First-principles data

Crystal	Space group	Case	Functional	Remark	Result
α-cristobalite SiO2(101) with 4.9 Si-H per nm²	-	recoil ejection of SiH from the surface, 23.13 eV center-of-mass recoil of SiH along the outward normal, with its Si atom 1.35 Å below the highest atom and 3 Si-O bonds to the substrate, cell area 1.63 nm², T = 0 K, one trajectory	r2SCAN molecular dynamics	-	gain in potential energy (at 55.09 fs) 18.22 eV; gain in potential energy (at 69.96 fs) 18.59 eV; gain in potential energy (at 86.58 fs) 18.10 eV
elemental ruthenium	P63/mmc	atomic O adsorbate on the (0001)-oriented surface, O at a mid-terrace hcp site, coordinated to 3 terrace Ru atoms, one O every 8.1 Å along the step direction, B-type step (close-packed, triangular microfacet), unreconstructed stepped (01-19) surface with alternating A/B steps and terraces averaging 10.5 Å wide	GGA-PBEsol	-	height above the unrelaxed terrace 1.12 Å; shortest O-Ru distance 1.98 Å
H_i near the SiO2/Si-strained Si0.75Ge0.25(001) interface	-	3.9 Å into the Si0.75Ge0.25 from interface 2, 2 Si neighbours at charge +1, 1 Si at charge -1	HSE06 hybrid DFT	one site in one model; this method missed its lab check	effective correlation energy U (charge 0) -0.21 eV
Li and P co-doped wurtzite GaN (4.17% and 4.17% of cation sites, respectively)	-	zero external stress, random alloy modelled by one Ga44Li2P2N48 SQS	DFT-LDA	not checked against measurements	static permittivity perpendicular to c (at fixed strain) 10.15; static permittivity along c (at fixed strain) 11.11
amorphous phase of In-Ga-Zn-O with 1:3:6 cation stoichiometry	-	In atom (bonded to 5 O; 2.73 Å from the defect) at interstitial H (charge -1; as H on metal; nearest metals Zn at 1.7 Å, In at 1.8 Å, In at 2.7 Å, Zn at 3.3 Å and In at 3.4 Å)	r2SCAN meta-GGA	such values missed their lab check, which had only other elements; a learned potential made the glass; usually not the lowest form at this charge	quadrupole coupling C_Q of ¹¹⁵In 190 MHz; field-gradient asymmetry η 0.80
the gas-phase dissociation Ru(OAc)3 → Ru(OAc)2 + OAc	-	-	r2SCAN-D4//ωB97X-D3(BJ)	not checked against measurements	bond dissociation energy at 0 K 3.28 eV
underdense amorphous InGaZnO4 of density 5.24 g/cm³	-	O atom (bonded to 2 Ga and 1 Zn at 1.83 to 1.98 Å), defect-free, melt-quenched sample 7	LAK on r2SCAN geometries	such values missed their lab check; a learned potential made the glass	quadrupole coupling C_Q of ¹⁷O 5.29 MHz
neutral complex [Pd(OH)2(H2O)2] in water	-	square-planar coordination, spin singlet	ωB97M-V/SMD//B3LYP-D4 with no outer waters	-	intrinsic atomic orbital charge on Pd 0.95 e; mean intrinsic atomic orbital charge per water ligand 0.15 e; mean intrinsic atomic orbital charge per hydroxide ligand -0.62 e; intrinsic atomic orbital charge on the most positive H 0.441 e
bare Mo(110) slab	-	reaction FC6H4NH2 → C6H5FN* + H* (by C-H scission), surface cell area 1.12 nm², p = 10 Pa	transition-state theory on r2SCAN+rVV10	this method missed its lab check on sticking probabilities; with estimated vibrations	log10 of the prefactor of the reaction from the adsorbed state in s⁻¹ (250 °C) 13.4; log10 of the rate constant of the reaction from the adsorbed state in s⁻¹ (250 °C) 5.7
tantalum(III) nitride	P-6m2	migration of the carbon interstitial, C on the N site with that atom kicked out in the ground state, at the highest saddle point for 3D diffusion, where C has 3 Ta and 3 N neighbors	r2SCAN meta-GGA	-	vibrational energy ħω of C in the fixed host (lower of two modes across the path) 85 meV; vibrational energy ħω of C in the fixed host (higher of two modes across the path) 85 meV
unmodified cobalt (0001)	-	ordered monolayer of the amine C18H39N (R-NH2 → RNH2*, R = octadecyl), 4.76 molecules/nm², 1 per cell	r2SCAN+rVV10 on rev-vdW-DF2 geometries	not checked against measurements	reaction energy per molecule (from the uncoated surface and the gas, negative if favourable) -2.26 eV; work function of the uncoated surface 5.12 eV
diamond cubic Si	Fd-3m	In on Si's site next to Zn on Si's site, charge 0, spin 1/2, about Cs symmetry, nucleus: Si with 4 Si at 2.35 to 2.36 Å, 3.79 Å from the atom with the most spin, mean of 2 alike	HSE06 hybrid DFT	the cell is far too small for this state	net spin on the atom (in its Voronoi cell) 0.021 electrons; net s spin on the atom (in its PAW sphere) 0.001 electrons; net p spin on the atom (in its PAW sphere) 0.009 electrons; net d spin on the atom (in its PAW sphere) 0.001 electrons
amorphous phase of In-Ga-Zn-O with 4:1:1 cation stoichiometry	-	O atom (bonded to 3 In at 2.06 to 2.09 Å), defect-free, melt-quenched sample 3	r2SCAN with semicore states	such values missed their lab check; a learned potential made the glass	quadrupole coupling C_Q of ¹⁷O 5.11 MHz
gaseous disilazane	-	Si atom (bonded to 3 H and N; one of 2 alike), isolated-molecule calculation	r2SCAN ΔSCF on r2SCAN+rVV10 geometries	-	core-level Si 2p3/2 binding energy (from the vacuum level, calibrated to one measured line) 107.09 eV; core-level Si 2p3/2 binding-energy shift (relative to Si bonded to 4 H in gaseous SiH4) -0.01 eV; initial-state part of the Si 2p3/2 shift (relative to Si bonded to 4 H in gaseous SiH4) 0.20 eV; final-state (screening) part of the Si 2p3/2 shift (relative to Si bonded to 4 H in gaseous SiH4) -0.21 eV
alpha-Al2O3	R-3c	Cr on Al's site	HSE06 hybrid DFT	this method missed its lab check	lowest stable charge -2 e
heavily doped InGaZnO4 (R3m) in which 1.4×10²¹ antimony atoms per cm³ replace 11.1% of the indium atoms	-	non-SOC calculation, crystal with distinct Ga and Zn layers, ordered array of charge-neutral dopants, undoped lattice constants from r2SCAN	HSE06 on r2SCAN geometries	not checked against measurements	calculated mean energy of the impurity band in the gap (above the valence band edge) 2.09 eV; calculated bottom of the impurity band in the gap (above the valence band edge) 1.72 eV; calculated top of the impurity band in the gap (above the valence band edge) 2.16 eV; filling of the impurity band in the gap 100 %; share on Sb of the impurity band in the gap 33 %; share on Sb's neighbors of the impurity band in the gap 53 %